Crystal & Symmetry & System & Theory & Remark & Result \\
\hline
an extra Pd atom in amorphous Si3N4 & - & charge +2, mean over cells' lowest sites & r²SCAN & a learned potential made the glass; the guest binds to a flaw of the glass in some cells & QTAIM charge of Pd 0.64 e; spin moment of the whole cell (N↑ − N↓) 0.0 μB \\
CoSi2 & Fm-3m & cleavage through a sheet of Pd on Co sites in the (111) plane, fluorite-type structure, 2.05 Pd per nm² or 1 per 4 primitive cells of the plane, neutral cell, cut between atomic planes 1.53 Å apart, with Si outermost on both sides, with Pd on the relaxed surface after cleaving & r²SCAN & - & q_Bader(Pd) -1.18 e; minimum Pd-Si distance 2.417 Å; Pd height above the topmost host atom -0.54 Å \\
RhSi & Pnma & Pd migration by the interstitial mechanism, axes b < a < c & r²SCAN & - & net Bader charge of the Pd atom in the transition state -0.76 e; Pd magnetic moment at the saddle point 0 μB; saddle-point relaxation volume 19.6 Å³; minimum Pd-Si distance at the transition state 2.24 Å; minimum Pd-Rh distance at the transition state 2.53 Å \\
C1 Zr1 & Fm-3m, no. 225 & one extra Pd atom, kick-out configuration on an C site & r²SCAN & - & q_Bader(Pd) -0.99 e; Pd site moment, m(Pd) 0 μB; relaxation volume ΔV_rel 21.3 Å³; minimum Pd-C distance 2.18 Å; minimum Pd-Zr distance 2.57 Å \\